1. a Si dangling bond (backed by three Si) near the interface of Al2O3 on Si(001), 0.9 Å into the Si from interface 1, the upper (001) face of Si against Al2O3, total charge +1, reaction: Si-H + H on an anion → bare Si + H2: r2SCAN meta-GGA (remark: one path at one site in one model; the end is hardly a minimum; only H's modes are counted; the same calculation in HSE06 missed its lab check) zero-point energy of the transition state minus that of the reactant state, with hydrogen -0.150 eV, zero-point energy correction to the forward activation energy, with deuterium -0.106 eV, ZPE correction to the reverse activation energy (H) -0.009 eV, zero-point vibrational energy correction to the reverse activation barrier, deuterium isotope -0.007 eV, ZPE correction to the reaction energy (H) -0.140 eV, ZPE correction to the reaction energy (D) -0.099 eV
2. alpha-Al2O3 (space group R-3c), Co on Al's site, neutral, 1e20 defects/cm³, 300 K, relaxation-time approximation: HSE06 (partly with r²SCAN force constants) + T-matrix and Boltzmann transport (remark: the same calculation in r2SCAN missed its lab check) phonon frequency at 50% cumulative lattice thermal conductivity 4.7 THz, phonon mean free path at 50% cumulative thermal conductivity 50 nm
3. molybdenum at the coincidence-lattice interface of ruthenium (0001) with the titanium-terminated (111) face of TiN, preferred site, area per solute 1.01 nm², surface cell ratio 16:13, relative rotation 13.9°, residual TiN strain 0.3% / 0.3%: r2SCAN meta-GGA (remark: an idealized interface, with no sites tried inside the TiN) nearest Ru neighbor distance of the Mo solute 2.63 Å, atoms-in-molecules (AIM) charge of the Mo solute atom 0.86 e, Hirshfeld-partitioned magnetic moment of solute Mo 0.00 Bohr magnetons, molybdenum solute atomic volume from Voronoi analysis 13.7 Å³
4. gas-phase reaction ZnMeI → ZnMe + I: r²SCAN-D4//PBE0-D3(BJ) bond dissociation energy at 298 K (as an enthalpy) 331.3 kJ mol⁻¹
5. Al3Sc (space group Pm-3m), interstitial Al, in an open site, not as a dumbbell, lowest such form found: PBEsol + dilute-defect thermodynamics (remark: not checked against measurements) apparent activation energy of defect formation at 300 °C in the perfectly stoichiometric compound 3.21 eV, apparent activation energy of defect formation at 300 °C for a 0.2 at.% Al excess 2.78 eV, apparent activation energy of defect formation at 300 °C for a 0.2 at.% Sc excess 3.62 eV
6. tetragonal (P42/nmc) Hf0.5Zr0.5O2:Be with Be at a cation-site fraction of 3.12% and compensating V_O at an O-site fraction of 1.56%, epitaxial constraint: polar phase (111), biaxial strain +2%, orientation of lowest energy for this phase, 1 SQS, Zr16Hf15BeO63: r²SCAN+rVV10 (remark: the tetragonal cell is distorted, and is tetragonal only on average) average Born effective charge of Be 2.01 e, average Born effective charge of Hf 5.19 e, average Born effective charge of Zr 5.29 e, average Born effective charge of O -2.61 e
7. Rh (space group Fm-3m, #225), Sb_Rh: RPBE + defect scattering theory dilute-limit defect resistivity per at.% 3.55 μΩ cm per at.%
8. Si, S_Si, q = +1, 1 unpaired spin, defect density 1e20 cm⁻³, RTA at 300 K without phonon-carrier scattering: HSE06 (partly with r²SCAN force constants) + T-matrix and Boltzmann transport (remark: the same calculation in r2SCAN missed its lab check on dopants that give free carriers; leaves out scattering by the defect's spin or reorientation; from a small supercell, whose images affect the defect strongly) phonon frequency at 50% cumulative lattice thermal conductivity 1.5 THz, phonon mean free path at 50% cumulative thermal conductivity 810 nm